Crystal; Symmetry; Functional; Result
Sr3Ba2Ge4; P2_1/c; DFT (r2SCAN); "mean Bader charge (Ba) 1.17 e; mean Bader charge (Sr) 1.30 e; mean Bader charge (Ge) -1.57 e"
AuK3I; P2_1/m; r²SCAN+rVV10; "permittivity at 633 nm (ε1) 2.8; permittivity at 633 nm (ε2) 3.7"
CuGdOSe; P4/nmm; DFT (r2SCAN); "mean Bader charge (Gd) 2.06 e; mean Bader charge (Cu) 0.35 e; mean Bader charge (O) -1.36 e; mean Bader charge (Se) -1.05 e"
Ag2HgSn2Br6; P-1; r²SCAN+rVV10; "electrons per atom (filled shells, Ag 4d) 9.9; band centre from the valence band top (filled shells, Ag 4d) -2.75 eV; electrons per atom (filled shells, Hg 5d) 10; band centre from the valence band top (filled shells, Hg 5d) -5.47 eV; electrons per atom (filled shells, Sn 5s) 1.9; band centre from the valence band top (filled shells, Sn 5s) -5.37 eV"
Al14GaAg; Amm2; DFT (r2SCAN); "mean Bader charge (Ag) -1.01 e; mean Bader charge (Ga) -0.72 e; mean Bader charge (Al) 0.12 e"
Ag3MgSr2As4; P-4m2; DFT (r2SCAN); "elastic constant (C11) 99.1 GPa; elastic constant (C12) 42.0 GPa; elastic constant (C13) 47.5 GPa; elastic constant (C33) 111 GPa; elastic constant (C44) 25.4 GPa; elastic constant (C66) 16.4 GPa"
RaMgGe; P4/nmm; DFT (r2SCAN); "states at the Fermi level per eV per atom of its element (Ra 6d) 0.077; states at the Fermi level per eV per atom of its element (Ge 4s) 0.001; states at the Fermi level per eV per atom of its element (Ge 4p) 0.15"
Ru5V7; Cmmm; r²SCAN + spin-orbit coupling; "magnetic anisotropy constant 0.049 MJ/m³; magnetic anisotropy energy 0.0070 meV per magnetic atom; spin magnetisation 0.15 T"
TmMn12; I-4m2; DFT (r2SCAN); formation energy -0.03 eV/atom
Sn2CuNi; P-3m1; DFT (r2SCAN); "mean Bader basin volume (Ni) 14.2 Å³; mean Bader basin volume (Cu) 14.5 Å³; mean Bader basin volume (Sn) 21.1 Å³"
C22H26CdN8O6; P-1; r²SCAN+rVV10; electron effective mass 29.00 m_e
Cs10O3Br4; I4/mmm; r²SCAN+rVV10; "electron mass (in the ab plane) 0.39 m_e; electron mass (along c) 0.53 m_e"
Cr2MnMgSe6; R3; DFT (r2SCAN); spin polarisation of current 100 %
Pd5MgAs2; C2/m; DFT (r2SCAN); "plasma frequency 4.01 eV; rms Fermi velocity 5.06 ×10⁵ m/s; resistivity times mean free path 16.5 ×10⁻¹⁶ Ω m²; lowest plasma frequency 3.68 eV; highest plasma frequency 4.33 eV; resistivity times mean free path along best axis 13.8 ×10⁻¹⁶ Ω m²"
Dy2PmTl3S6; C2/m; r²SCAN+rVV10; "electron density of states mass 3.6 m_e; effective density of conduction states at 300 K 1.7e+20 per cm³; distance to the next conduction band 0.00 eV; hole mass 0.36 m_e; hole density of states mass 0.39 m_e; effective density of valence states at 300 K 6.1e+18 per cm³"
PrCsS2; R-3m; r²SCAN+rVV10; distance to the next valence band 0.00 eV